Simulation summary

a mean-field microkinetic model on RPBE//rev-vdW-DF2 (worse than guessing on published processes) gives thermal atomic layer deposition of iridium on Ir(111) from iridium acetylacetonate (Ir(acac)3) and H2 (doses: 10 Pa for 2 s then 100 Pa for 10 s, with 5 s purges, acac: acetylacetonate) (remark: this model missed its lab check; the model has no sink for the precursor's carbon, so any that stays limits growth; no growth of Ir; that may be false, as this functional puts deposition too far uphill) a net GPC (Ir, 100 °C) of 0.00 atoms/nm², a net GPC (Ir, 200 °C) of 0.00 atoms/nm², a net GPC (Ir, 300 °C) of 0.00 atoms/nm² and a net GPC (Ir, 400 °C) of 0.00 atoms/nm².